r2SCAN predicts that LiTlGeF6 in P312 has a per-atom electron population of the occupied Tl(6s) states of 1.9, a normalized first moment of the occupied Tl 6s projected density of states about the VBM of -1.23 eV, a per-atom electron population of the occupied Tl(6p) states of 0.3, a normalized first moment of the occupied Tl 6p projected density of states about the VBM of -3.24 eV, a per-atom electron population of the occupied Ge(4s) states of 0.5 and a normalized first moment of the occupied Ge 4s projected density of states about the VBM of -7.68 eV.
r2SCAN gives Y$_{2}$RhAuAl$_{4}$ in Amm2 a per-atom electron population of the occupied Al(3p) states of 2.3 and an Al 3p-band center vs. E$_{F}$ (occupied states) of -2.92 eV.
r2SCAN predicts that SrGe$_{4}$O$_{9}$ in P321 has a per-atom electron population of the occupied Ge(4s) states of 0.6, a normalized first moment of the occupied Ge 4s projected density of states about the VBM of -7.11 eV, a per-atom electron population of the occupied Ge(4p) states of 1.0, a normalized first moment of the occupied Ge 4p projected density of states about the VBM of -3.95 eV, a per-atom electron population of the occupied O(2p) states of 5.0 and a normalized first moment of the occupied O 2p projected density of states about the VBM of -2.15 eV.
r2SCAN predicts that Ba$_{3}$Pd$_{7}$In$_{2}$ in R$\bar{3}$m has a per-atom electron population of the occupied Ba(5p) states of 5.9, a Ba 5p-band center vs. E$_{F}$ (occupied states) of -13.86 eV, a per-atom electron population of the occupied Pd(4d) states of 9.5, a Pd 4d-band center vs. E$_{F}$ (occupied states) of -2.74 eV, a per-atom electron population of the occupied In(5s) states of 1.3 and an In 5s-band center vs. E$_{F}$ (occupied states) of -5.98 eV.
r2SCAN predicts that Sc$_{7}$Ni$_{3}$ in P6$_{3}$mc has a per-atom electron population of the occupied Sc(3d) states of 1.9, a Sc 3d-band center vs. E$_{F}$ (occupied states) of -1.43 eV, a per-atom electron population of the occupied Ni(3d) states of 8.9 and a Ni 3d-band center vs. E$_{F}$ (occupied states) of -2.26 eV.
r2SCAN gives La2RhPt4Sn3 in P-4m2 a per-atom electron population of the occupied La(5d) states of 2.1, a La 5d-band center vs. E$_{F}$ (occupied states) of -2.93 eV, a per-atom electron population of the occupied La(4f) states of 0.2, a La 4f-band center vs. E$_{F}$ (occupied states) of -2.07 eV, a per-atom electron population of the occupied Rh(4d) states of 8.5 and a Rh 4d-band center vs. E$_{F}$ (occupied states) of -1.82 eV.
r2SCAN predicts that Ti$_{3}$VRu$_{4}$ in Pmmm has a per-atom electron population of the occupied Ti(3d) states of 2.8, a Ti 3d-band center vs. E$_{F}$ (occupied states) of -2.89 eV, a per-atom electron population of the occupied V(3d) states of 3.7, a V 3d-band center vs. E$_{F}$ (occupied states) of -2.60 eV, a per-atom electron population of the occupied Ru(4d) states of 7.4 and a Ru 4d-band center vs. E$_{F}$ (occupied states) of -3.22 eV.
r2SCAN gives Na$_{4}$Pu$_{3}$HfS$_{8}$ in R$\bar{3}$m a per-atom electron population of the occupied Pu(6d) states of 2.0, a per-atom electron population of the occupied Pu(5f) states of 5.4, a Pu 5f-band center vs. E$_{F}$ (occupied states) of -1.00 eV, a per-atom electron population of the occupied Hf(5d) states of 2.5, a per-atom electron population of the occupied S(3p) states of 4.7 and a S 3p-band center vs. E$_{F}$ (occupied states) of -4.01 eV.
r2SCAN predicts that Ce2NpZrN6 in P21/c has a per-atom electron population of the occupied Np(5f) states of 3.8, a normalized first moment of the occupied Np 5f projected density of states about the VBM of -1.22 eV, a per-atom electron population of the occupied Zr(4d) states of 2.1, a normalized first moment of the occupied Zr 4d projected density of states about the VBM of -2.96 eV, a per-atom electron population of the occupied N(2p) states of 3.8 and a normalized first moment of the occupied N 2p projected density of states about the VBM of -2.16 eV.
r2SCAN+rVV10 gives C$_{12}$H$_{5}$Cl$_{2}$F$_{4}$Hg$_{2}$NO$_{2}$ in P2$_{1}$ a per-atom electron population of the occupied F(2p) states of 5.2 and a normalized first moment of the occupied F 2p projected density of states about the VBM of -5.85 eV.
r2SCAN predicts that Sc$_{3}$TiNi$_{8}$ in R3m has a per-atom electron population of the occupied Sc(3d) states of 2.0, a Sc 3d-band center vs. E$_{F}$ (occupied states) of -2.42 eV, a per-atom electron population of the occupied Ti(3d) states of 2.9, a Ti 3d-band center vs. E$_{F}$ (occupied states) of -2.09 eV, a per-atom electron population of the occupied Ni(3d) states of 8.8 and a Ni 3d-band center vs. E$_{F}$ (occupied states) of -2.22 eV.
r2SCAN+rVV10 gives Y$_{2}$GaBi in Cmcm a per-atom electron population of the occupied Y(4d) states of 1.9, a per-atom electron population of the occupied Ga(4s) states of 1.1, a Ga 4s-band center vs. E$_{F}$ (occupied states) of -6.17 eV, a per-atom electron population of the occupied Ga(4p) states of 2.5, a Ga 4p-band center vs. E$_{F}$ (occupied states) of -1.85 eV and a per-atom electron population of the occupied Bi(6s) states of 1.6.
r2SCAN+rVV10 predicts that K$_{3}$Sr$_{2}$PaS$_{6}$ in C2/m has a per-atom electron population of the occupied K(3p) states of 6.0, a normalized first moment of the occupied K 3p projected density of states about the VBM of -12.47 eV, a per-atom electron population of the occupied Pa(6d) states of 2.8, a per-atom electron population of the occupied Pa(5f) states of 1.6, a normalized first moment of the occupied Pa 5f projected density of states about the VBM of -0.64 eV and a per-atom electron population of the occupied S(3p) states of 5.0.
r2SCAN predicts that Ba$_{2}$SrMg$_{3}$ in P4/mmm has a per-atom electron population of the occupied Ba(5p) states of 6.0 and a Ba 5p-band center vs. E$_{F}$ (occupied states) of -14.23 eV.
r2SCAN predicts that Sc$_{4}$C$_{2}$SbSe in P$\bar{6}$m2 has a per-atom electron population of the occupied Sc(3d) states of 1.7, a Sc 3d-band center vs. E$_{F}$ (occupied states) of -2.73 eV, a per-atom electron population of the occupied C(2p) states of 3.5, a C 2p-band center vs. E$_{F}$ (occupied states) of -2.09 eV, a per-atom electron population of the occupied Sb(5s) states of 1.7 and a Sb 5s-band center vs. E$_{F}$ (occupied states) of -9.59 eV.
r2SCAN+rVV10 gives CsSnSbS$_{3}$ in P2$_{1}$/m a per-atom electron population of the occupied Cs(5p) states of 6.0, a normalized first moment of the occupied Cs 5p projected density of states about the VBM of -8.21 eV, a per-atom electron population of the occupied Sn(5s) states of 1.8, a normalized first moment of the occupied Sn 5s projected density of states about the VBM of -4.92 eV, a per-atom electron population of the occupied Sn(5p) states of 1.7 and a per-atom electron population of the occupied Sb(5s) states of 1.8.